Q: What does PET-OMat-S (machine-learned potential) give for Y4Rh4Pb3Si (space group I4mm)?
A: The G_Hill is 38.26 GPa, the VRH Young's modulus is 98.09 GPa, the highest zone-center phonon frequency of the computed cell is 281.2 cm-1, the enthalpy of mixing ΔH_mix from the P4/nmm end members YRhSi and YRhPb is 37.72 meV per atom, the polycrystalline Poisson's ratio ν (Hill average) is 0.282 and the speed of sound (longitudinal, polycrystalline) is 3.799 km/s.

Task: estimate the MACE-MPA-0 (machine-learned potential) result for CoCuNi2 (space group P2/m).
Answer: G_Hill 87.51 GPa, VRH Young's modulus 227.1 GPa, highest zone-center phonon frequency of the computed cell 273.1 cm-1, enthalpy of mixing ΔH_mix from the R-3m end members CoNi3 and CoCu3 25.14 meV per atom, polycrystalline Poisson's ratio ν (Hill average) 0.297 and speed of sound (longitudinal, polycrystalline) 5.827 km/s

Q: What does DFT-HSE06 give for Co2MnIn (space group Fm-3m) (remark: doubtful)?
A: The G_Hill is 58.44 GPa, the VRH Young's modulus is 143.5 GPa, the elastic stiffness constant C11 is 128.9 GPa, the elastic stiffness constant C12 is 67.46 GPa, the elastic stiffness constant C44 is 89.78 GPa and the polycrystalline Poisson's ratio ν (Hill average) is 0.228.

Q: What does DFT-PBEsol give for BaO2 (space group Cmcm)?
A: The G_Hill is 13.36 GPa, the VRH Young's modulus is 35.18 GPa, the polycrystalline Poisson's ratio ν (Hill average) is 0.316, the speed of sound (longitudinal, polycrystalline) is 3.237 km/s and the transverse acoustic velocity v_T in polycrystalline form is 1.679 km/s.

Task: estimate the DFT-PBEsol result for Pb2WO5 (space group C2/c).
Answer: G_Hill 34.80 GPa, VRH Young's modulus 92.84 GPa, highest zone-center phonon frequency of the computed cell 863.0 cm-1, polycrystalline Poisson's ratio ν (Hill average) 0.334, speed of sound (longitudinal, polycrystalline) 3.824 km/s and transverse acoustic velocity v_T in polycrystalline form 1.909 km/s

Task: estimate the DFT (LDA) result for KNaMg2As2 (space group P4mm).
Answer: G_Hill 16.91 GPa, VRH Young's modulus 43.76 GPa, elastic stiffness constant C11 79.75 GPa, elastic stiffness constant C12 9.20 GPa and elastic stiffness constant C13 22.24 GPa

Q: What does PET-OMat-S (machine-learned potential) give for Y6SbAs3Se2 (space group C2)?
A: The G_Hill is 44.25 GPa, the VRH Young's modulus is 110.0 GPa, the highest zone-center phonon frequency of the computed cell is 210.1 cm-1, the enthalpy of mixing ΔH_mix from the Immm end members Y3Sb2Se and Y3As2Se is 9.574 meV per atom, the polycrystalline Poisson's ratio ν (Hill average) is 0.243 and the speed of sound (longitudinal, polycrystalline) is 4.796 km/s.

Q: What does PET-OMAD-S (machine-learned potential) give for LiAgZnIn (space group F-43m)?
A: The G_Hill is 15.56 GPa, the VRH Young's modulus is 43.21 GPa, the elastic stiffness constant C11 is 66.35 GPa, the elastic stiffness constant C12 is 63.97 GPa, the elastic stiffness constant C44 is 46.29 GPa and the polycrystalline Poisson's ratio ν (Hill average) is 0.389.

Q: What does DFT (LDA) give for GeInSbSe (space group P3m1)?
A: The G_Hill is 19.72 GPa, the VRH Young's modulus is 49.79 GPa, the elastic stiffness constant C11 is 86.36 GPa, the elastic stiffness constant C12 is 26.28 GPa, the elastic stiffness constant C13 is 24.79 GPa and the elastic stiffness constant C33 is 31.36 GPa.

Task: estimate the DFT-PBEsol result for Rb2Ra2S2O (space group Cm).
Answer: G_Hill 8.24 GPa, VRH Young's modulus 21.08 GPa, highest zone-center phonon frequency of the computed cell 294.6 cm-1, enthalpy of mixing ΔH_mix from the C2/m end members Rb2Ra2O3 and Rb2Ra2S3 23.26 meV per atom, polycrystalline Poisson's ratio ν (Hill average) 0.279 and speed of sound (longitudinal, polycrystalline) 2.452 km/s

Task: estimate the PET-MAD-S 1.6 (machine-learned potential) result for NaLiTe (space group F-43m).
Answer: G_Hill 10.76 GPa, VRH Young's modulus 27.97 GPa, elastic stiffness constant C11 40.31 GPa, elastic stiffness constant C12 14.80 GPa, elastic stiffness constant C44 9.60 GPa and polycrystalline Poisson's ratio ν (Hill average) 0.300

Task: estimate the PET-OMat-S (machine-learned potential) result for MoPtNi2 (space group I4/mmm).
Answer: G_Hill 88.92 GPa, VRH Young's modulus 237.1 GPa, elastic stiffness constant C11 330.1 GPa, elastic stiffness constant C12 206.4 GPa, elastic stiffness constant C13 193.7 GPa and elastic stiffness constant C33 288.8 GPa

Task: estimate the DFT-PBEsol result for GaInS2 (space group R3m).
Answer: G_Hill 24.16 GPa, VRH Young's modulus 62.04 GPa, elastic stiffness constant C11 88.60 GPa, elastic stiffness constant C12 38.10 GPa, elastic stiffness constant C13 25.06 GPa and elastic stiffness constant C33 79.54 GPa

Q: What does PET-OMat-S (machine-learned potential) give for Y2HfN3 (space group P-3m1)?
A: The G_Hill is 136.8 GPa, the VRH Young's modulus is 329.5 GPa, the elastic stiffness constant C11 is 363.7 GPa, the elastic stiffness constant C12 is 93.34 GPa, the elastic stiffness constant C13 is 98.55 GPa and the elastic stiffness constant C33 is 364.4 GPa.

Q: What does PET-MAD-S 1.6 (machine-learned potential) give for Ga3AlP2Sb2 (space group P3m1)?
A: The G_Hill is 36.24 GPa, the VRH Young's modulus is 91.07 GPa, the elastic stiffness constant C11 is 111.9 GPa, the elastic stiffness constant C12 is 41.41 GPa, the elastic stiffness constant C13 is 28.25 GPa and the elastic stiffness constant C33 is 142.5 GPa.

Q: What does MACE-MPA-0 (machine-learned potential) give for Zr2Zn3Ga (space group Pmm2)?
A: The G_Hill is 69.83 GPa, the VRH Young's modulus is 169.0 GPa, the polycrystalline Poisson's ratio ν (Hill average) is 0.210, the speed of sound (longitudinal, polycrystalline) is 5.166 km/s, the transverse acoustic velocity v_T in polycrystalline form is 3.130 km/s and the elastic Debye temperature θ_D is 397.4 K.

Task: estimate the PET-OMat-S (machine-learned potential) result for MgMn3STe3 (space group C2) (remark: doubtful).
Answer: G_Hill 12.89 GPa, VRH Young's modulus 34.97 GPa, polycrystalline Poisson's ratio ν (Hill average) 0.356, speed of sound (longitudinal, polycrystalline) 3.716 km/s, transverse acoustic velocity v_T in polycrystalline form 1.755 km/s and elastic Debye temperature θ_D 189.3 K

Task: estimate the MACE-MPA-0 (machine-learned potential) result for Y2InCu3O6 (space group C2/m).
Answer: G_Hill 33.50 GPa, VRH Young's modulus 91.37 GPa, highest zone-center phonon frequency of the computed cell 625.5 cm-1, enthalpy of mixing ΔH_mix from the R-3m end members YCuO2 and InCuO2 33.46 meV per atom, polycrystalline Poisson's ratio ν (Hill average) 0.364 and speed of sound (longitudinal, polycrystalline) 5.496 km/s

Q: What does SevenNet-l3i5 (machine-learned potential) give for V4GaPb (space group P4/mmm)?
A: The G_Hill is 47.25 GPa, the VRH Young's modulus is 129.2 GPa, the elastic stiffness constant C11 is 213.2 GPa, the elastic stiffness constant C12 is 142.9 GPa, the elastic stiffness constant C13 is 126.7 GPa and the elastic stiffness constant C33 is 235.7 GPa.

Q: What does DFT-PBEsol give for Li2BaP2 (space group I4/mmm)?
A: The G_Hill is 42.71 GPa, the VRH Young's modulus is 98.63 GPa, the elastic stiffness constant C11 is 114.2 GPa, the elastic stiffness constant C12 is 30.21 GPa, the elastic stiffness constant C13 is 21.22 GPa and the elastic stiffness constant C33 is 69.25 GPa.

Task: estimate the SevenNet-l3i5 (machine-learned potential) result for KLiZnTe2 (space group P3m1).
Answer: G_Hill 10.63 GPa, VRH Young's modulus 27.62 GPa, elastic stiffness constant C11 42.06 GPa, elastic stiffness constant C12 19.56 GPa, elastic stiffness constant C13 12.02 GPa and elastic stiffness constant C33 37.11 GPa

Q: What does PET-OMAD-S (machine-learned potential) give for TiMoSiGe (space group Pmm2)?
A: The G_Hill is 62.01 GPa, the VRH Young's modulus is 162.6 GPa, the polycrystalline Poisson's ratio ν (Hill average) is 0.311, the speed of sound (longitudinal, polycrystalline) is 5.814 km/s, the transverse acoustic velocity v_T in polycrystalline form is 3.043 km/s and the elastic Debye temperature θ_D is 409.5 K.

Q: What does PET-OMAD-S (machine-learned potential) give for Zn2In3GaO8 (space group R-3m)?
A: The G_Hill is 62.98 GPa, the VRH Young's modulus is 166.2 GPa, the elastic stiffness constant C11 is 244.7 GPa, the elastic stiffness constant C12 is 115.5 GPa, the elastic stiffness constant C13 is 99.46 GPa and the elastic stiffness constant C33 is 259.4 GPa.

Q: What does rVV10 give for AsScSeTe2 (space group R-3m)?
A: The G_Hill is 19.65 GPa, the VRH Young's modulus is 49.56 GPa, the elastic stiffness constant C11 is 79.45 GPa, the elastic stiffness constant C12 is 22.42 GPa and the elastic stiffness constant C13 is 19.75 GPa.